Computed values

With DFT (PBE), we obtain for orthorhombic HfTiMo (Cmcm, no. 63) a mass per unit volume of 9.78 g/cm³, a signed distance to the hull of all other phases (positive above) of -13 meV atom⁻¹, an atomization energy per atom of 6.10 eV atom⁻¹ and a Fermi-level density of states of 1.16 per eV per atom.

Calculations on Mn7F18 (R-3) with r²SCAN+U+rVV10 yield a mass per unit volume of 3.75 g/cm³ and a signed distance to the hull of all other phases (positive above) of 31 meV atom⁻¹.